Calculated properties

Formula  Symmetry  Theory  Result  lab value
C14H19N3O3  P-1  r²SCAN+rVV10 shifted to the HSE06 gap  principal refractive index at 589 nm (axis inclined 37° to c) 1.56; 589 nm refractive index along an indicatrix axis inclined at 21° to b 1.74; refractive index at 589 nm for light polarized at 36° to a 1.76  -
CrSAt  Pmmn  r²SCAN+rVV10 shifted to the HSE06 gap  refractive index along the a axis at 589 nm 3.68; RI at 589 nm (along b) 2.47; index of refraction along c at a wavelength of 589 nm 3.60  -
BiO4P  P21/m  r²SCAN shifted to the HSE06 gap  refractive index at 589 nm for light polarized at 34° to a 1.92; RI at 589 nm (along b) 1.94; principal refractive index at 589 nm (axis inclined 41° to c) 2.01  -
AuCuS3Se  P21/m  r²SCAN shifted to the HSE06 gap  refractive index at 589 nm for light polarized at 45° to a 3.72; principal refractive index at 589 nm (axis inclined 38° to c) 4.82; RI at 589 nm (along b) 5.14  -
Cu2LuO2Se2Tb  P4mm  r²SCAN shifted to the HSE06 gap  ordinary index n_o at 589 nm (E ⊥ c) 2.86; index of refraction along c at a wavelength of 589 nm 2.70  -
PaVCl6  C2/m  r²SCAN+U+rVV10 shifted to the HSE06 gap  RI at 589 nm (along b) 1.79; principal refractive index at 589 nm (axis inclined 34° to c) 1.87; refractive index at 589 nm for light polarized at 51° to a 1.90  -
GaLiNa2P2  Cmce  r²SCAN shifted to the HSE06 gap  refractive index along the a axis at 589 nm 3.17; RI at 589 nm (along b) 2.90; index of refraction along c at a wavelength of 589 nm 3.05  -
C11H11N3O  P21  r²SCAN+rVV10 shifted to the HSE06 gap  principal refractive index at 589 nm (axis inclined 35° to c) 1.58; RI at 589 nm (along b) 1.88; refractive index at 589 nm for light polarized at 40° to a 2.28  -
CuLiTe2Tl2  Ibam  r²SCAN+rVV10 shifted to the HSE06 gap  refractive index along the a axis at 589 nm 4.38; RI at 589 nm (along b) 4.13; index of refraction along c at a wavelength of 589 nm 4.65  -
AgCuTiSe3  P21/m  r²SCAN shifted to the HSE06 gap  RI at 589 nm (along b) 3.69; refractive index at 589 nm for light polarized at 33° to a 3.63; principal refractive index at 589 nm (axis inclined 49° to c) 4.56  -
AgAsGa2O6  C2/c  r²SCAN shifted to the HSE06 gap  refractive index along the a axis at 589 nm 1.80; RI at 589 nm (along b) 1.81; refractive index along c* at a wavelength of 589 nm 1.84  -
AgOP2Y2  C2/m  r²SCAN shifted to the HSE06 gap  RI at 589 nm (along b) 3.37; refractive index at 589 nm for light polarized at 30° to a 4.01; principal refractive index at 589 nm (axis inclined 15° to c) 4.09  -
AgRb3Si4  Pmmn  r²SCAN shifted to the HSE06 gap  refractive index along the a axis at 589 nm 3.08; RI at 589 nm (along b) 3.01; index of refraction along c at a wavelength of 589 nm 4.47  -
NaGaSn2Br6  R3  r²SCAN+rVV10 shifted to the HSE06 gap  ordinary index n_o at 589 nm (E ⊥ c) 2.34; index of refraction along c at a wavelength of 589 nm 2.28  -
Cd2Ge3O8  C2/m  r²SCAN shifted to the HSE06 gap  refractive index at 589 nm for light polarized at 8° to a 1.92; refractive index at 589 nm nearly normal to the ab plane 1.93; RI at 589 nm (along b) 1.93  -
Ge2N2O  Cmc21  r²SCAN shifted to the HSE06 gap  refractive index along the a axis at 589 nm 1.87; RI at 589 nm (along b) 1.94; index of refraction along c at a wavelength of 589 nm 1.97  Ge2N2O (phase not stated): refractive index = 1.8 (film, GeO2 layer nitrided by long ammonia anneal)
As2Se5Sn2  P-3m1  r²SCAN+rVV10 shifted to the HSE06 gap  ordinary index n_o at 589 nm (E ⊥ c) 4.58; index of refraction along c at a wavelength of 589 nm 6.23  -
As2HO6P  P21/c  r²SCAN+rVV10 shifted to the HSE06 gap  RI at 589 nm (along b) 1.79; principal refractive index at 589 nm (axis inclined 7° to c) 1.80; refractive index at 589 nm for light polarized almost perpendicular to the bc plane 1.83  -
CoO3Pd  R-3  r²SCAN+U shifted to the HSE06 gap  ordinary index n_o at 589 nm (E ⊥ c) 3.68; index of refraction along c at a wavelength of 589 nm 3.56  -
Rb2U2SnTe6  C2/m  r²SCAN+rVV10 shifted to the HSE06 gap  refractive index along the a axis at 589 nm 0.63; RI at 589 nm (along b) 2.20; refractive index along c* at a wavelength of 589 nm 2.50  -
C5H9CdClN2S3  P-1  r²SCAN+rVV10 shifted to the HSE06 gap  refractive index at 589 nm for light polarized at 46° to a 1.72; principal refractive index at 589 nm (axis inclined 49° to c) 1.77; 589 nm refractive index along an indicatrix axis inclined at 35° to b 2.03  -
CaWO4  I41/a  r²SCAN shifted to the HSE06 gap  ordinary index n_o at 589 nm (E ⊥ c) 2.03; index of refraction along c at a wavelength of 589 nm 1.98  refractive index = 1.92 (single crystal, at 589 nm, in the basal plane, 298 K), refractive index = 1.937 (scheelite, single crystal, at 589 nm, along c)
Bi2Cl2SeTe  P3m1  r²SCAN+rVV10 shifted to the HSE06 gap  ordinary index n_o at 589 nm (E ⊥ c) 3.44; index of refraction along c at a wavelength of 589 nm 2.97  -
GeMg4S6  Cc  r²SCAN shifted to the HSE06 gap  principal refractive index at 589 nm (axis inclined 20° to c) 2.16; refractive index at 589 nm for light polarized at 40° to a 2.18; RI at 589 nm (along b) 2.19  -